First-principles data

Compound, Space group, Case, Functional, Remark, "Relative formation energy of B (most stable site = 0) under extreme Ti-rich conditions, at which a native defect forms at no energy cost [eV]", "Relative formation energy of B (most stable site = 0) under extreme Si-rich conditions, at which a native defect forms at no energy cost [eV]", Relative formation energy of B (most stable site = 0) at chemical potentials midway between the two limits [eV]
TiSi2, Cmcm, "B_Si center, Wyckoff 4c site of Si, shortest interatomic distance 2.51 Å (to Si)", DFT (PBEsol), not checked against measurements, 0.68, 0.68, 0.68